PET-MAD-S 1.6 (machine-learned potential) run on Cs2AlBr5 (P4/mmm) finished: lowest optical-branch frequency at the BZ center (negative for an imaginary mode) = -125.6 cm⁻¹